c-elemental silicon, substitutional nitrogen neighboring an interstitial oxygen atom, charge -1, C1 symmetry, local vibrational mode: the highest of 4, an asymmetric Si-O-Si stretch; r²SCAN; harmonic wavenumber: 1080 cm-1; harmonic wavenumber (64-site cell, one k-point): 1085 cm-1; harmonic wavenumber (¹⁸O in place of ¹⁶O at the defect's O): 1031 cm-1
quartz (silicon(IV) oxide) (P3_221), silicon-site boron neighboring an interstitial copper atom, charge +1, C1 symmetry, local vibrational mode: the 2nd highest of 3, mostly of atoms other than the defect's B, in a phonon gap; PBEsol at r2SCAN's lattice (remark: its lab check passed, but had no case like this); harmonic wavenumber: 931 cm-1
OH-covered monoclinic HfO2(-111) (2.3 terminal OH nm⁻², 2.3 bridging OH nm⁻²), band of the S-C stretch of CH2 bonded to C and S (mixed with the rock of CH3 bonded to C; skeletal bend at Hf bonded to six O and S; one mode per cell) at the reacting site after the step OH* + EtSH → SEt* + H2O, cell covering 1.3 square nanometres; GGA-PBEsol (remark: such values missed their lab check in r2SCAN+rVV10; the product may have lower forms); harmonic wavenumber: 659 cm-1
(0001)-oriented β-Si3N4 with 6.0 NH2 and 6.0 NH surface species per nm², gain peak (mostly the antisymmetric N-H stretch of hydrogen-bonded NH2 bonded to Si) in the infrared difference spectrum (after less before, reacting groups only, field normal to the surface, 20 cm-1 line width) of the step N-H* + Hf(NEtMe)4 → N-Hf(NEtMe)3* + HNEtMe, cell covering 1.5 square nanometres; r2SCAN+rVV10 (remark: such values missed their lab check in r2SCAN+rVV10; the product may have lower forms); harmonic wavenumber: 3567 cm-1
hexagonal gallium mononitride, gallium-site scandium neighboring an interstitial hydrogen atom, charge -1, Cs symmetry, local vibrational mode: the highest of 4, mainly a stretch of Sc-H; PBEsol at r2SCAN's lattice; harmonic wavenumber: 1582 cm-1
alpha-aluminum(III) oxide, interstitial hydrogen atom neighboring an interstitial hydrogen atom, charge 0, Ci symmetry, local vibrational mode: the 3rd highest of 5, a hindered rotation of H2, far from harmonic; PBEsol at r2SCAN's lattice; harmonic wavenumber: 1255 cm-1